Computed values

Within HSE06, Hf2CSb (No. 166) is found to have an electronic density of states near the Fermi level (within about 0.2 eV) of 0.396 states/eV per atom and an average vF of 6.368 10⁵ m/s.
Within MACE-MPA-0 (machine-learned potential), Ag2Nb (No. 191) is found to have a V/N of 17.7 Å³ per atom.